Simulation summary

CaNi2Al (space group Pmma), (001) surface, no spin by DFT (r2SCAN) -> surface energy γ 0.68 J m⁻²
HfO2 (space group Pca21), (111) surface by DFT (r2SCAN) -> surface energy γ 1.46 J m⁻²
orthorhombic BaSnS3(112) (space group Pnma) by r2SCAN+rVV10 -> surface energy γ 0.57 J m⁻²
tetragonal Ta4VSi3(301) (space group I4/mcm) by DFT (r2SCAN) -> surface energy γ 2.75 J m⁻²
cubic Mg16S15Cl(211) (space group I-43m) by DFT (r2SCAN) -> surface energy γ 0.66 J m⁻²
monoclinic NiIr3Ge4(011) (space group Pm), without spin polarization by DFT (r2SCAN) -> surface energy γ 1.45 J m⁻²
La6Ir2Cu (space group P-31m), (0001) surface by DFT (PBEsol) -> surface energy γ 0.60 J m⁻²
Sn4P3 (space group R-3m), (0001) surface by r2SCAN+rVV10 -> surface energy γ 0.50 J m⁻²